We ran DFT-HSE06 on the hydrogen–hydrogen complex (H_i–H_i) in magnesium oxide (MgO) in #225 (charge -1, spin 1/2, about D2h symmetry, nucleus: Mg with 1 H at 2.04 Å and 6 O at 2.04 to 2.19 Å, 2.04 Å from the atom with the most spin, mean of 4 alike) (remark: this charge is never the stable one) and found that its e²qQ/h for ²⁵Mg is -4.35 MHz, its η_Q is 0.51, its spin density integrated over the atom's Voronoi cell is 0.011 electrons, its s-orbital spin population in the atom's PAW sphere is 0.001 electrons, its p-projected spin magnetization within the atom's PAW sphere is 0.003 electrons and its d contribution to the site's PAW-sphere spin magnetisation is 0.003 electrons. We ran r2SCAN on HSE06 geometries on the vacancy–magnesium complex (V_O–Mg_Si) in quartz (silica) in #154 (charge +1, spin 1/2, about C1 symmetry, nucleus: Mg with 3 O at 1.80 to 1.96 Å, part of the defect, 1.96 Å from the atom with the most spin) (remark: HSE06, which gave the structure, may spread the hole too far) and found that its e²qQ/h for ²⁵Mg is -34.0 MHz and its spin density integrated over the atom's Voronoi cell is -0.010 electrons.